Computed values

1. Hf2TiNbN4 (R-3m): r2SCAN net magnetic moment μ 0.00 μB/atom
2. LiTi2N3 (C2/c): r2SCAN net magnetic moment μ 0.00 μB/atom
3. LiCu2O3 (Cc): r2SCAN net magnetic moment μ 0.00 μB/atom
4. Na2TiTeSe2 (C2/m): r2SCAN+rVV10 net magnetic moment μ 0.00 μB/atom
5. uvarovite (Ca3Cr2Si3O12): r2SCAN+U net magnetic moment μ 0.00 μB/atom
6. Mn4Co3Ni (Im-3m): r2SCAN net magnetic moment μ 2.14 μB/atom
7. BiSnTe (Imm2): r2SCAN net magnetic moment μ 0.00 μB/atom
8. CoNi3H8 (Pm-3m): PBEsol net magnetic moment μ 0.00 μB/atom
9. ScMgAg2 (Fm-3m): r2SCAN net magnetic moment μ 0.00 μB/atom
10. ZnInAlGeSb4 (I-4): HSE06 net magnetic moment μ 0.00 μB/atom
11. TlIn(PO4)F (Pna21): HSE06 net magnetic moment μ 0.00 μB/atom
12. ScNbSe2 (P-6m2): r2SCAN net magnetic moment μ 0.00 μB/atom